Calculations on rhombohedral PdPt2Pb2 [R-3m] with hybrid DFT (HSE06) yield a lowest q = 0 optical phonon frequency ν_opt (minus sign if imaginary) of 72.41 cm⁻¹.

With DFT (PBEsol), we obtain for orthorhombic CaS3 (calcium trisulfide) [Aea2] a lowest q = 0 optical phonon frequency ν_opt (minus sign if imaginary) of -55.29 cm⁻¹.

Calculations on Nb4VCrC2N4 [Cm] with PET-OMAD-S (machine-learned potential) yield a lowest q = 0 optical phonon frequency ν_opt (minus sign if imaginary) of 169.7 cm⁻¹.

Calculations on tetragonal ordered MgS0.5Te0.5 [I-42d] (P = 2 GPa) with DFT (PBEsol) yield a lowest q = 0 optical phonon frequency ν_opt (minus sign if imaginary) of 57.15 cm⁻¹, a lattice thermal conductivity (κxx + κyy + κzz)/3 at 300 K of 4.931 W m-1 K-1, a lattice thermal conductivity κ⊥ (normal to c) at 300 K of 5.017 W m-1 K-1, a c-axis component of the lattice thermal conductivity tensor at 300 K of 4.760 W m-1 K-1 and a directionally averaged lattice thermal conductivity at 300 K without isotope scattering of 5.059 W m-1 K-1.

Calculations on cubic CuBC4N4 (copper(I) tetracyanoborate) [P-43m] (-3% [001] uniaxial strain) with r2SCAN+D4 yield a lowest q = 0 optical phonon frequency ν_opt (minus sign if imaginary) of 74.90 cm⁻¹, an orientationally averaged electronic relative permittivity εr,∞ of 3.146, a n∞ (orientational average) of 1.774 and a double refraction (ne − no) of -0.033.

With DFT (r2SCAN), we obtain for CsMg4PAs2 [P4/mmm] (at 3 GPa) a lowest q = 0 optical phonon frequency ν_opt (minus sign if imaginary) of 59.84 cm⁻¹, an orientationally averaged electronic relative permittivity εr,∞ of 6.500 and a n∞ (orientational average) of 2.549.

Calculations on tetragonal GaVO4 (gallium vanadate) [I-4] with DFT (PBEsol) yield a lowest q = 0 optical phonon frequency ν_opt (minus sign if imaginary) of 64.85 cm⁻¹, an orientationally averaged electronic relative permittivity εr,∞ of 2.856, a n∞ (orientational average) of 1.690 and a double refraction (ne − no) of 0.008.

With DFT (r2SCAN), we obtain for CaSc2ZrO6 [R3] (at 7.5 GPa) a lowest q = 0 optical phonon frequency ν_opt (minus sign if imaginary) of 188.3 cm⁻¹, an orientationally averaged electronic relative permittivity εr,∞ of 4.200, a n∞ (orientational average) of 2.049 and a double refraction (ne − no) of -0.074.

Calculations on monoclinic Te4Sb3AsBr4 [Cm] (cell parameters taken from Te4Sb3AsI4) with rVV10 yield a lowest q = 0 optical phonon frequency ν_opt (minus sign if imaginary) of 32.19 cm⁻¹.

Calculations on cubic HfMoZn4 [F-43m] with SevenNet-0 (machine-learned potential) yield a lowest q = 0 optical phonon frequency ν_opt (minus sign if imaginary) of 58.94 cm⁻¹.

With PET-OMAD-S (machine-learned potential), we obtain for chalcopyrite silver aluminum sulfide ((001)-plane biaxial strain: +1.2%) a lowest q = 0 optical phonon frequency ν_opt (minus sign if imaginary) of 35.26 cm⁻¹, a lattice thermal conductivity (κxx + κyy + κzz)/3 at 300 K of 1.174 W m-1 K-1, a lattice thermal conductivity κ⊥ (normal to c) at 300 K of 1.196 W m-1 K-1, a c-axis component of the lattice thermal conductivity tensor at 300 K of 1.130 W m-1 K-1 and a directionally averaged lattice thermal conductivity at 300 K without isotope scattering of 1.178 W m-1 K-1.

Calculations on tetragonal CuAlSnS4 [I-4] with DFT (r2SCAN) yield a lowest q = 0 optical phonon frequency ν_opt (minus sign if imaginary) of 91.68 cm⁻¹.